Simulation summary

When K2BiOF5 (I4mm) is calculated with DFT-HSE06, the calculated minimum direct band gap is 3.968 eV.
When NaClF6 (R-3) is calculated with vdW-DF3-opt1, the mh* (harmonic average over directions) is 1.929 m₀.